First-principles data

We ran r2SCAN on a neutral aluminum vacancy in TiSi2-type Al<sub>2</sub>Ru (supercell size: 24 atoms) and found that its mean outward shift of the defect site's first shell of neighbours is -0.068 Å and its largest shift of a host atom is 0.233 Å.

We ran PBE+D3(BJ) on neutral bismuth on the antimony site in BiSbTe<sub>3</sub> (P-1, No. 2) (supercell size: 30 atoms) and found that its mean outward shift of the defect site's first shell of neighbours is 0.055 Å and its largest shift of a host atom is 0.084 Å.

When neutral sulfur on the molybdenum site in VMoS<sub>2</sub>Se<sub>2</sub> (P-6m2, No. 187) (supercell size: 24 atoms) is calculated with rev-vdW-DF2, the mean outward shift of the defect site's first shell of neighbours is 0.051 Å and the largest shift of a host atom is 0.072 Å.

When neutral carbon on the nitrogen site (site 2 of 2) in Zr<sub>4</sub>CN<sub>3</sub> (C2/m, No. 12) (supercell size: 32 atoms) is calculated with r2SCAN, the mean outward shift of the defect site's first shell of neighbours is -0.001 Å and the largest shift of a host atom is 0.031 Å.

We ran PBE on a neutral oxygen vacancy (next to 1 Ge, 1 Si and 1 Sn) in ordered Sn<sub>0.5</sub>Si<sub>0.25</sub>Ge<sub>0.25</sub>O<sub>2</sub> (Immm, No. 71) (supercell size: 24 atoms) and found that its mean outward shift of the defect site's first shell of neighbours is -0.182 Å and its largest shift of a host atom is 0.725 Å.

We ran PBE on a neutral zinc vacancy in SnZnCdO<sub>4</sub> (Pmma, No. 51) (supercell size: 28 atoms) and found that its mean outward shift of the defect site's first shell of neighbours is 0.086 Å and its largest shift of a host atom is 0.136 Å.

When neutral silicon on the cobalt site in Co<sub>2</sub>NiSi<sub>6</sub> (P-3m1, No. 164) (supercell size: 36 atoms) is calculated with PBEsol, the mean outward shift of the defect site's first shell of neighbours is 0.132 Å and the largest shift of a host atom is 0.154 Å.

We ran PBEsol on a neutral gallium vacancy in GaTi<sub>2</sub>C MAX phase (P6<sub>3</sub>/mmc, No. 194) (supercell size: 32 atoms) and found that its mean outward shift of the defect site's first shell of neighbours is 0.003 Å and its largest shift of a host atom is 0.032 Å.